Sn6S (P-31c), -0.5% biaxial strain in the (0001) plane by rev-vdW-DF2 (remark: doubtful) → E_strain 0.351 meV per atom
CsAgO (I4/mmm), biaxially strained by +2% in the (001) plane, cell otherwise fixed by PET-MAD-S 1.6 (machine-learned potential) → E_strain 3.578 meV per atom, avg. in-plane stress (+ = tension) 1.004 GPa
PdNi3Si4 (Pm), -3% biaxial strain in the (001) plane by PET-OMat-S (machine-learned potential) → E_strain 17.87 meV per atom, avg. in-plane stress (+ = tension) -7.360 GPa
orthorhombic zinc germanium nitride (Pna21), +1.5% (001) biaxial strain by PET-OMat-S (machine-learned potential) → E_strain 5.836 meV per atom, avg. in-plane stress (+ = tension) 5.165 GPa
Sc3V3Tl2C2 (P-4m2), +1% (110) biaxial strain by DFT-r2SCAN (remark: doubtful) → E_strain 2.378 meV per atom, avg. in-plane stress (+ = tension) 2.450 GPa
Ti3Ir3GeSi2 (P-6), -1% (0001) biaxial strain by PET-OMAD-S (machine-learned potential) → E_strain 3.427 meV per atom, avg. in-plane stress (+ = tension) -3.878 GPa
ordered PbTe0.5S0.5 (R-3m), [11-20] axis strained by +2%, remaining dimensions unchanged by DFT-PBEsol → E_strain 2.921 meV per atom, uniaxial stress σ (positive in tension) 1.684 GPa
PtSSe, nanosheet, in-plane strain: -1.5%, biaxial by MACE-MPA-0 (machine-learned potential) → E_strain 4.804 meV per atom, average in-plane stress (tensile positive) -1.387 N/m
In2Ga2AlSb5 (Imm2), -3% biaxial strain in the (001) plane by PBE+D3(BJ) (remark: doubtful) → E_strain 13.48 meV per atom
Ga2S2Te (I41md), +2.4% (001) biaxial strain by DFT-PBEsol → E_strain 5.085 meV per atom, avg. in-plane stress (+ = tension) 1.424 GPa
TiCu (P-6m2), -2.4% (0001) biaxial strain by MACE-MPA-0 (machine-learned potential) → E_strain 12.14 meV per atom, avg. in-plane stress (+ = tension) -6.016 GPa
Fe3Co (R-3m), [11-20] axis strained by +1%, remaining dimensions unchanged by EAM (force field) → E_strain 0.769 meV per atom, uniaxial stress σ (positive in tension) 2.074 GPa
C14 TiMn2, biaxially strained by +2% in the (0001) plane, cell otherwise fixed by DFT-PBEsol (remark: doubtful) → E_strain 15.41 meV per atom
γ′-Fe4C (Pm-3m), [110] axis strained by +2.4%, remaining dimensions unchanged by PET-OMat-S (machine-learned potential) → E_strain 4.483 meV per atom, uniaxial stress σ (positive in tension) 5.517 GPa
ScNbGe2 (Pmn21), -0.75% (100) biaxial strain by MACE-MPA-0 (machine-learned potential) → E_strain 1.316 meV per atom, avg. in-plane stress (+ = tension) -1.598 GPa
γ-lithium beryllium silicate, -0.5% (001) biaxial strain by SevenNet-0 (machine-learned potential) → E_strain 0.213 meV per atom, avg. in-plane stress (+ = tension) -0.731 GPa
ordered PdNi3Ge0.5Si3.5 (Pm), [010] axis strained uniaxially by -0.75% by MACE-MPA-0 (machine-learned potential) → E_strain 0.142 meV per atom, uniaxial stress σ (positive in tension) -0.460 GPa
ordered GaP0.625As0.375 (Pm), +0.5% (100) biaxial strain by DFT-PBE → E_strain 0.537 meV per atom, avg. in-plane stress (+ = tension) 0.778 GPa
NaNbO3 (R3m), +0.8% biaxial strain in the (0001) plane by DFT-r2SCAN → E_strain 1.242 meV per atom, avg. in-plane stress (+ = tension) 2.197 GPa
β-Sn3N4 (P63/m), -1% biaxial strain in the (11-20) plane by DFT (LDA) → E_strain 2.101 meV per atom, avg. in-plane stress (+ = tension) -2.151 GPa
AuCuSnBi (P3m1), +2% (11-20) biaxial strain by SevenNet-l3i5 (machine-learned potential) → E_strain 3.660 meV per atom, avg. in-plane stress (+ = tension) 1.262 GPa
ordered ZnIn0.5Al1.5O4 (Cm), [100] axis strained uniaxially by +1% by PBEsol+D3(BJ) → E_strain 0.866 meV per atom, uniaxial stress σ (positive in tension) 2.656 GPa
cubic barium titanate (Pm-3m), +1.5% shear, axes [110] and [001] by PBE+U → E_strain 1.094 meV per atom, σ_shear 1.753 GPa
Ga2TiO5 (C2/c), [010] axis strained uniaxially by -0.8% by optB88-vdW → E_strain 0.373 meV per atom, uniaxial stress σ (positive in tension) -1.520 GPa
SiGeO4 (I41md), -1% uniaxial strain along [001] by DFT-r2SCAN → E_strain 1.520 meV per atom, uniaxial stress σ (positive in tension) -5.741 GPa
CsSnCl2Br perovskite (P4/mmm), biaxially strained by +3% in the (001) plane, cell otherwise fixed by DFT-r2SCAN (remark: doubtful) → E_strain 11.37 meV per atom
InGaZnO4 (R3m), -4.5% uniaxial strain along [0001] by MACE-MPA-0 (machine-learned potential) → E_strain 12.44 meV per atom, uniaxial stress σ (positive in tension) -6.954 GPa
O3-NaScO2 (R-3m), +3% biaxial strain in the (0001) plane, other dimensions held by DFT-PBE → E_strain 20.30 meV per atom, avg. in-plane stress (+ = tension) 8.723 GPa
ordered In0.5Ga0.5AlO3 (Cm), +1.5% (100) biaxial strain by DFT-PBE → E_strain 3.749 meV per atom, avg. in-plane stress (+ = tension) 3.691 GPa
ordered Ba0.5Sr0.5O (R-3m), biaxially strained by -3.6% in the (11-20) plane, cell otherwise fixed by AM05 → E_strain 32.58 meV per atom, avg. in-plane stress (+ = tension) -8.287 GPa
YZnPO (R-3m), -1.6% biaxial strain in the (10-10) plane by DFT-PBEsol → E_strain 5.758 meV per atom, avg. in-plane stress (+ = tension) -3.580 GPa
GeSi2 (P-3m1), -3.6% (0001) biaxial strain by Tersoff (force field) → E_strain 36.27 meV per atom, avg. in-plane stress (+ = tension) -8.030 GPa